DFT results

Formula, Case, Theory, Remark, Electron affinity (EA) [eV]
TiSSe, "sheet, on the lattice of SnSSe", PBE+SOC, doubtful, 5.35
CuTe2Br, free-standing 2D crystal, LAK, -, 4.00
WMoSeTe3, free-standing 2D crystal, rev-vdW-DF2, doubtful, 3.60
TlGaS2, "free-standing 2D crystal, biaxial in-plane strain ε = -1%", HSE06@PBE, doubtful, 4.88
Bi2Se3, free-standing 2D crystal, DFT (PBE), -, 5.13
Ge2S3Se, free-standing 2D crystal, DFT (PBEsol), doubtful, 5.85
Mo3Se5S, sheet, HSE06 hybrid DFT, doubtful, 3.97
Sn2SSe3, sheet, RPBE, -, 5.17
H2ZnO2, "free-standing 2D crystal, biaxial in-plane strain ε = +1%", DFT (PBE), -, 1.58
Al4Se3S, free-standing 2D crystal, r2SCAN meta-GGA, -, 3.81
BiIn2SbTe6, "free-standing 2D crystal, uniaxial Δa/a_0 = -2%, with a the shortest lattice vector", DFT (PBEsol), doubtful, 5.00
WSe2, free-standing 2D crystal, DFT (PBEsol), -, 3.47